Within HSE06, Ti on Hf's site in monoclinic HfO2 (space group P21/c) (charge -1, spin 1/2, about C1 symmetry, nucleus: O with 2 Hf at 2.02 to 2.04 Å and 1 Ti at 2.06 Å, 2.06 Å from the atom with the most spin) is found to have a ¹⁷O principal hyperfine coupling constant (smallest in magnitude) of 0.77 MHz, a ¹⁷O A-tensor eigenvalue of intermediate magnitude of 3.67 MHz, a ¹⁷O principal hyperfine coupling constant (largest in magnitude) of 4.21 MHz and a core correction A_1c to the ¹⁷O Fermi-contact hyperfine coupling of -1.01 MHz.
C on Si's site next to a vacancy of O in alpha-quartz SiO2 (space group P3221) (charge +1, spin 1/2, about C1 symmetry, nucleus: O with 2 Si at 1.61 to 1.62 Å, 1.62 Å from the atom with the most spin) was studied in HSE06 (remark: this charge is never the stable one), where its ¹⁷O principal hyperfine coupling constant (smallest in magnitude) equals -36.1 MHz, its ¹⁷O A-tensor eigenvalue of intermediate magnitude equals -37.2 MHz, its ¹⁷O principal hyperfine coupling constant (largest in magnitude) equals -75.4 MHz and its core correction A_1c to the ¹⁷O Fermi-contact hyperfine coupling equals 9.56 MHz.
A Zr dopant on an Al site in alpha-Al2O3 (charge 0, spin 1/2, about C1 symmetry, nucleus: O with 3 Al at 1.82 to 1.94 Å and 1 Zr at 2.09 Å, 2.09 Å from the atom with the most spin) was studied in HSE06, where its ¹⁷O principal hyperfine coupling constant (smallest in magnitude) equals 5.17 MHz, its ¹⁷O A-tensor eigenvalue of intermediate magnitude equals 5.52 MHz, its ¹⁷O principal hyperfine coupling constant (largest in magnitude) equals -10.6 MHz and its core correction A_1c to the ¹⁷O Fermi-contact hyperfine coupling equals 2.69 MHz.